| crystal | space group | case | experimental value | theory | result |
|---|---|---|---|---|---|
| TaCu6Al5 | Cmmm | +2.4% biaxial strain in the (001) plane | - | vdW-DF-cx | density of states within about 0.4 eV of the Fermi energy 0.402 states/eV per atom |
| L10 FeNi | P4/mmm | -2.4% uniaxial strain along [001] | unstrained Fe0.5Ni0.5 (alloy, Fm-3m): saturation moment per atom 1.56 μB (single crystal, 300 K, disordered, volume magnetization) | r²SCAN | total magnetic moment per atom 1.74 Bohr magnetons per atom |
| Ga2NiCuZr8 | P422, #89 | - | - | AM05 | calculated VBM–CBM gap 0.00 eV |
| GaIn4As3Sb2 | Imm2, #44 | under biaxial strain of +2.25% in the (010) plane, other dimensions fixed | - | r²SCAN | density of states within about 0.2 eV of the Fermi energy 0.539 states/eV per atom; strain energy 11.30 meV per atom; mean in-plane stress (negative in compression) 3.086 GPa |